First-principles data

## an N vacancy with added 2 F near the interface of SiO2 on the polar faces of GaN, 1.3 Å into the GaN from interface 1, the Ga face, (0001), of GaN against SiO2
TASK results
remark: one site in one model; shallow levels aren't counted
most stable defect charge state with the Fermi energy at the valence-band maximum of GaN: 1 e
stable charge q at the GaN conduction-band edge Fermi level position: -1 e

## parallel bilayer of GaSe-type AlSe on GaSe in AbbA CaaC stacking, stacking listed bottom to top, anions in uppercase, layers strained to a common in-plane lattice constant
rev-vdW-DF2 with spin-orbit coupling results
remark: not checked against measurements
calculated energy band gap: 1.55 eV

## zinc-blende InP, P-site vacancy complexed with P-site N, charge 0, spin 1/2, about C1 symmetry, nucleus: P with 4 In at 2.54 to 2.64 Å, 2.64 Å from the atom with the most spin, mean of 2 alike
PBEsol on HSE06 geometries results
remark: this charge is never the stable one; the isotropic part lacks core polarization; in a test radical the isotropic part was over 25% off the all-electron value
³¹P isotropic hyperfine interaction a$_{iso}$: 162 MHz
dipolar ³¹P hyperfine coupling T (A∥ = A$_{iso}$ + 2T): 18.3 MHz

## α-cristobalite SiO2(101) with 4.9 single silanols per nm², band of the torsion of OH bonded to Si (one mode per cell) at the reacting site after the step O-HfBr3* + H → O-HfBr2* + HBr (earlier: HfBr4 binds at O-H and loses Br as HBr), 1.6 nm² cell
rev-vdW-DF2 results
remark: such values missed their lab check in r2SCAN+rVV10; the product may have lower forms
harmonic frequency: 459 cm⁻¹